Simulation summary

A two-dimensional crystal of CdTeMoO6 [P-42_1m] (1L) was studied in rev-vdW-DF2, where its cleavage energy E_cl equals 0.45 J/m^2.
Within PBEsol+D3, a two-dimensional crystal of 1T-tin diselenide [P-3m1] (2L) is found to have a cleavage energy E_cl of 0.39 J/m^2.